Simulation summary

| Compound | Case | Method | Remark | Result |
|---|---|---|---|---|
| clean (111) surface of copper | TiBr4 adsorbed on a full inhibitor layer of aniline (bound by aniline → C6H6N* + ½ H2; 5.4 per nm²), simulation cell cross-section 1.48 nm² | r²SCAN+rVV10 | not checked against measurements | molecular E_ads, negative for exothermic adsorption -0.41 eV |
| bare Ru(0001) | reaction Ru(tmm)(CO)3 → C7H5O3Ru* + H* (by C-H scission; Ru(tmm)(CO)3 = tricarbonyl(trimethylenemethane)ruthenium) at a full inhibitor layer of pinacolborane (bound by HBpin → BC6H12O2* + ½ H2; 2.5 per nm²), 1.57 nm² cell | optB88-vdW//r²SCAN+rVV10 | not checked against measurements; the inhibitors move aside, over an unknown barrier; the top may be a constrained point on the way into the layer | apparent activation energy relative to the separated reactants 1.39 eV; E_TS(inhibited) − E_TS(uninhibited), each at its best site 4.11 eV |
| bare TiN(100) | tricarbonyl(trimethylenemethane)ruthenium adsorbed on a full inhibitor layer of phenol (bound by phenol → C6H5O* + ½ H2; 5.6 per nm²), 1.78 nm² cell, gas at 10 Pa | transition-state theory on rev-vdW-DF2//r²SCAN+rVV10 | not checked against measurements; with estimated vibrations | log10 of the equilibrium site occupancy (fraction of sites) by the intact molecule at 250 °C, neglecting reactions -11.0 |
| bare amorphous HfO2 surface | MoO2Cl2 adsorbed on a full inhibitor layer of aniline (bound by aniline → C6H6N* + H*; 1.7 per nm²), surface cell area 1.19 nm², p = 10 Pa | transition-state theory on HSE06-D3(BJ)//r²SCAN+rVV10 | not checked against measurements; one patch of a glass that a learned potential made; with estimated vibrations | log10 of the equilibrium site occupancy (fraction of sites) by the intact molecule at 400 °C, neglecting reactions -0.4 |
| non-crystalline SiO2 with 4.1 surface OH groups per square nanometer | reaction O-H* + SiH2I2 → O-SiH2I* + HI at a full inhibitor layer of (dimethylamino)trimethylsilane (bound by SiMe3(NMe2) + H* → SiC3H9* + C2H7N; 2.8 per nm²), less one molecule per cell,, simulation cell cross-section 1.45 nm² | r²SCAN+rVV10 | not checked against measurements; one patch of a glass that a learned potential made; the slab has a lower form | final-state energy with products adsorbed, relative to reactants at infinite separation -0.39 eV; net reaction energy with reactants and products at infinite separation -0.22 eV |
| clean (110) surface of tungsten | reaction Hf(OiPr)4 → C12H27HfO4* + H* (by C-H scission; Hf(OiPr)4 = tetraisopropoxohafnium) at a full inhibitor layer of butanethiol (bound by BuSH → C4H9S* + ½ H2; 6.1 per nm²), less one molecule per cell,, simulation cell cross-section 1.48 nm² | optB88-vdW//r²SCAN+rVV10 | not checked against measurements; the reference layer relaxed to a lower form | apparent activation energy relative to the separated reactants 0.50 eV; activation barrier from the adsorbed state 1.55 eV; E_TS(inhibited) − E_TS(uninhibited), each at its best site 3.36 eV; final-state energy with products adsorbed, relative to reactants at infinite separation 0.04 eV |